With vdW-DF2, we obtain for Sr3LaAg2Zn2 [Cm] (remark: doubtful: it includes the strain energy of another functional's geometry) a formation energy from the elements of -0.36 eV/atom. With DFT-HSE06, we obtain for the (100) surface of Ge2Si [P21] (11.7 Å film, hydrogen-capped) an EA of 3.47 eV. With DFT-r2SCAN, we obtain for Ti$_4$Au$_4$AlTl$_3$ [P-43m, No. 215] an electron effective mass m* of 0.77 mₑ. With DFT-PBEsol, we obtain for Co2NiCu [P3m1] (remark: without LO-TO splitting) an ω$_{max}$(Γ) of 320 cm⁻¹. With DFT-r2SCAN, we obtain for a neutral native As interstitial in Ga$_3$AlN$_3$As [Pm, No. 6] (periodic cell with 32 atoms) a maximum host-atom displacement Δr$_{max}$ of 3.184 Å. With DFT-PBEsol, we obtain for the (100) surface of LiCl2 [P-1] (7.0 Å film) a mean nearest-neighbour (NN) spacing of 2.262 Å, a slab thickness d between the centres of the outermost atoms of 7.021 Å and a shortest interatomic distance of 2.097 Å. Calculations on a neutral Sc interstitial in Sc2S3 [R-3] (30-atom cell) with DFT-r2SCAN (remark: doubtful) yield a cell spin magnetic moment of 0.127 μ_B and a highest spin magnetic moment among all atomic sites of 0.040 μ_B. Calculations on the (100) surface of Hf2MoSi2 [P4/mbm] (13.2 Å film) with OFR2 (remark: doubtful: it includes the strain energy of another functional's geometry) yield a surface energy σ of 2.66 J/m2.